DFT results

Q: What does DFT (PBE) give for H(i) (q = 0) in rhombohedral NaH6TeO6F (R3, rhombohedral) (30 atoms per supercell, pure elements as reference) (remark: doubtful)?
A: The E_form is 0.15 eV.

Task: estimate the r2SCAN meta-GGA result for v(Cd) (q = 0) in tetragonal Na5Cd2As3 (I4/mmm, tetragonal) (30 atoms per supercell, pure elements as reference).
Answer: E_form 1.82 eV